formula & space group & system & theory & remark & result \\
\hline
LaPdSb & P6$_3$/mmc & r2SCAN-relaxed structure & LAK + Boltzmann transport with a constant mean free path & not checked against measurements; without dispersion, so weakly bound layers or chains may lie too far apart & Δρ$_⊥$/ρ$_0$ (orbital, averaged over three axes, Bλ = 100 T·nm) 2.3 %; Δρ$_⊥$/ρ$_0$ (orbital, averaged over three axes, Bλ = 1000 T·nm) 100 %; ordinary (orbital) longitudinal magnetoresistance averaged over three axes at a field–mean-free-path product of 100 T nm 0.47 %; ordinary (orbital) longitudinal magnetoresistance averaged over three axes at a field–mean-free-path product of 1000 T nm 7.7 % \\
monoclinic As$_2$Se$_3$ & P2$_1$/c & Hf$_{As}$ center, occupying 4e with 3 Se neighbours at an average 2.42 Å & DD-RSH-CAM & - & shortest Hf–Se separation, defect charge +1 2.52 Å; off-center displacement of Hf (charge state +1) 0.63 Å; shortest Hf–Se separation, defect charge 0 2.60 Å; off-center displacement of Hf (charge state 0) 0.73 Å; shortest Hf–Se separation, defect charge -1 2.61 Å; off-center displacement of Hf (charge state -1) 0.68 Å \\
gaseous silicon difluoride (SiF2) & - & Si atom (bonded to 2 F), gas phase, single molecule & HSE06 ΔSCF on r²SCAN+rVV10 geometries & - & Si 2p3/2 core ionization energy (vacuum-level reference, calibrated using one measured peak) 110.35 eV; Si 2p3/2 CLS relative to Si coordinated to 4 H in an isolated SiH$_4$ molecule 3.25 eV \\
hydroxylated monoclinic ZrO$_2$($\bar{1}$11) with 4.5 bridging OH nm⁻² & - & reaction C4H12NOSi* + H2O → C4H13NOSi + OH* at a full inhibitor layer of bis(dimethylamino)dimethylsilane (bound by SiMe2(NMe2)2 + H* → SiC4H12N* + C2H7N; 2.3 per nm²), 1.33 nm² periodic slab model & r²SCAN+rVV10 & this method missed its lab check on layers' densities and losses; a higher saddle may lie on the way & activation barrier from the adsorbed state 1.52 eV; E$_{TS}$ relative to the separated reactants 0.47 eV \\
amorphous In-Ga-Zn oxide (In:Ga:Zn = 3:1:1) & - & O atom (bonded to 2 In and 1 Zn at 1.91 to 2.11 Å), defect-free, quenched sample 1 & LAK on r²SCAN geometries & such values missed their lab check; a learned potential made the glass & ¹⁷O quadrupole coupling C_Q (eQV_zz/h) 4.62 MHz \\
e + Bi(NH$_2$)$_3$ → NH$_2$ + Bi(NH$_2$)$_2$+ + 2e (dissociative ionization, gas phase) & - & - & PBE0-D3(BJ)//ωB97X-D3(BJ) & not checked against measurements & E$_{th}$ (thermochemical, 0 K) 9.00 eV \\
initially clean Al(111) after adsorption of 4.8 F atoms per nm² & - & reaction 1/2 F2(g) → F(surface), in-plane supercell area: 0.83 nm2 & rev-vdW-DF2//r²SCAN+rVV10 & r2SCAN+rVV10 missed its lab check; a rebuilt layer, which a real surface needn't reach & mean energy of reaction for building up this coverage from zero -4.38 eV; mean energy of reaction for raising the coverage from 3.6 per nm² to this value -4.80 eV \\
zinc-blende GaP & F-43m & vacancy on Ga's site, charge -3, no free-carrier scattering, 1e20 defects/cm³ & r²SCAN + T-matrix and Boltzmann transport & this method missed its lab check on dopants that give free carriers; the defect's scattering is probably a little low; the change in the bonds probably reaches beyond the atoms calculated; a lower structure may have been missed; this charge state may not be the stable one & 200 K lattice thermal conductivity 43.9 W/mK; 400 K lattice thermal conductivity 26.2 W/mK; 600 K lattice thermal conductivity 19.6 W/mK \\